r²SCAN gives a neutral H interstitial defect in Hf6N7Ti [R-3] (simulation box of 28 atoms) a density of electronic states g(E) within roughly 0.4 eV on either side of the Fermi level of 0.312 states/eV per atom.
HISS predicts that Ag5CuTi4 [Amm2] (remark: doubtful) has a V/N of 17 Å^3/atom.
LDA predicts that Ga substituting for Si (site 2 of 2) in Sn3Si3N8 [C2] (1 in 6) has a net spin magnetisation per cell of 1 Bohr magnetons and a largest local spin magnetic moment μ_spin of 0.060 Bohr magnetons.
DSH gives a Bi-for-Te substitution (site 2 of 2) in RbTe [P-62m] (1 of 18 replaced) a calculated max. energy gap near EF of 1.779 eV, a calculated energy gap between occupied and unoccupied states of 1.779 eV, a net spin magnetisation per cell of 1 Bohr magnetons and a largest local spin magnetic moment μ_spin of 0.399 Bohr magnetons.
HSE predicts that the O6ScTaTi(1 0 0) surface [P42nm] (9.4 Å thin film) has a CBM depth below vacuum of 4.4 eV.
MS-PBEl gives a (010) film of Sc6Se5Si (thickness ≈ 12 Å, indexed as {110} in the underlying cubic cell, Al substituted for the outermost Sc) a density of electronic states g(E) within roughly 0.2 eV on either side of the Fermi level of 0.311 states/eV per atom.
r²SCAN gives HfMn2P2 [I4/mmm] a formation enthalpy of -0.7 eV atom⁻¹.
HSE predicts that an Ag-for-In substitution (site 2 of 3) in ordered CuIn1.5Ga0.5 [P-4m2] (1 of 12 replaced) has a density of electronic states g(E) within roughly 0.4 eV on either side of the Fermi level of 0.293 states/eV per atom.
GGA-PBEsol predicts that S substituting for N (site 3 of 6) in Zr2TiNb3N6 [P3m1] (1 in 24) has a substitution energy E_sub of 2.9 eV.
PBEsol+U gives AgCuF6 [R-3] a largest local spin magnetic moment μ_spin of 0.959 Bohr magnetons.
r²SCAN predicts that a neutral Sn-site vacancy (6-fold site) in Ag2La2Sn3 [P21/m] (simulation box of 28 atoms) has a density of electronic states g(E) within roughly 0.4 eV on either side of the Fermi level of 0.357 states/eV per atom.
r²SCAN gives the HfP2Sc(1 1 0) surface [I41/amd] (3.7 Å thin film) an E_surf of 1.5 J/m^2.
MS0 gives a neutral Ba-site vacancy in Ba2CuO6W [I4/mmm] (simulation box of 30 atoms) (remark: doubtful: the run may have ended in a false, metastable or unconverged electronic or spin state) a net spin magnetisation per cell of 0.000 Bohr magnetons and a largest local spin magnetic moment μ_spin of 0.001 Bohr magnetons.
HSE predicts that a neutral Sb antisite on the In site in AgAu2InSb [P3m1] (30 atoms per supercell, pure elements as reference) (remark: doubtful: it includes the strain energy of another functional's geometry) has an E_f of 0.5 eV.
HSE gives the (10-10) surface of HfIrIn [P-62m] (22.1 Å film) (remark: doubtful: it includes the strain energy of another functional's geometry) an E_surf of 2.0 J/m^2.
LDA predicts that the AgAl3(0 0 1) surface [P4/nmm] (15.8 Å thin film) has a WF of 4.8 eV.
WC gives PuRh3 [R-3m] (remark: doubtful: a missing or small moment may come from starting with too little spin, or none) a density of electronic states g(E) within roughly 0.4 eV on either side of the Fermi level of 3.470 states/eV per atom.
HSE03 gives a Ta-for-Hf substitution in HfNbZn2 [P4/mmm] (1 of 8 replaced) a density of electronic states g(E) within roughly 0.4 eV on either side of the Fermi level of 0.456 states/eV per atom.
r2SCAN+SOC gives the AuGaZr(11-20) surface [P-6m2] (8.7 Å thin film) a calculated bandgap energy of 0.0 eV.
r2SCAN+SOC predicts that the AlBaGa3(1 0 0) surface [I4mm] (11.4 Å thin film) (remark: doubtful) has a density of electronic states g(E) within roughly 0.2 eV on either side of the Fermi level of 0.457 states/eV per atom.
r²SCAN predicts that the AgSi2SrZn(1 0 0) surface [I-4m2] (4.3 Å thin film) has an E_surf of 1.0 J/m^2.
HSE predicts that Ag2HPO4 (disilver hydrogen phosphate) [P3112] (remark: doubtful: it includes the strain energy of another functional's geometry) has a formation enthalpy of -1.3 eV atom⁻¹.
r2SCAN+D4 predicts that a neutral Al-site vacancy in a sheet of AlNaP2Se6 (simulation box of 40 atoms) has a net spin magnetisation per cell of 3 Bohr magnetons and a largest local spin magnetic moment μ_spin of 0.199 Bohr magnetons.
LDA predicts that ordered Si0.5Sn0.5 [Pmm2] has a calculated energy gap between occupied and unoccupied states of 0.000 eV.
GGA-PBEsol predicts that the Mn2VZn(1 1 0) surface [P4/mmm] (6.2 Å thin film) (remark: doubtful) has a total magnetic moment per atom of 1.0 Bohr magnetons per atom.
r2SCAN+D3(BJ) gives Al5V [P6322] a density of electronic states g(E) within roughly 0.4 eV on either side of the Fermi level of 0.449 states/eV per atom, a spin polarization near the Fermi level of -44.38 % and a largest local spin magnetic moment μ_spin of 0.821 Bohr magnetons.
MACE-MPA-0 (machine-learned potential) gives Ca2GaIrO6 [C2/m] a K0 of 148 GPa.
GGA-PBEsol gives a neutral Ge-on-As antisite in Cs2GeAs2 [Ibam] (30-atom cell, from the pure elements) an E_f of 1.1 eV.
GGA-PBEsol gives Cs2UBr6 [Fm-3m] a V/N of 37 Å^3/atom.
HSE gives a (010) film of Al7Ga2W2 (thickness ≈ 12 Å, indices referred to the ordered cell, Pb substituted for the outermost Ga) a calculated bandgap energy of 0.0 eV.
LDA gives the (11-20) surface of LaScO3 [P-6m2] (8.9 Å film) a VBM depth below vacuum of 5.0 eV.
PBEsol+DMFT gives Cd substituting for Sn in MnCo2Sn [Fm-3m] (12.5% Cd) a maximum dynamically screened moment of a d shell in the paramagnetic state of 3.512 Bohr magnetons and a largest instantaneous d-electron local moment of 3.669 Bohr magnetons.